We ran r²SCAN+rVV10 on the 180° (010) wall between ferroelectric domains of Pca21 orthorhombic HfO2 (with the tetragonal pattern kept and the polar layers in register) (remark: not checked against measurements) and found that its domain wall formation energy per unit area is 420.1 mJ/m², its barrier per unit wall area for the whole wall to advance one step, oxygen through the cation plane is 578.5 mJ/m², its polarization change across the domain wall, with oxygen crossing the cation plane is 136.1 μC/cm² and its wall-normal expansion is 9 pm.
When the 180° domain wall on the (110) plane in tetragonal BaTiO3 (with a and b clamped to SrTiO3) is calculated with r²SCAN+rVV10 (remark: not checked against measurements), the domain wall formation energy per unit area is 21.3 mJ/m², the barrier to domain-wall propagation by one step, whole wall moving together is 53.3 mJ/m², the ΔP across the domain wall is 86.8 μC/cm², the wall-normal expansion is 0 pm and the largest Bloch-like polar displacement in the wall is 0.000 Å.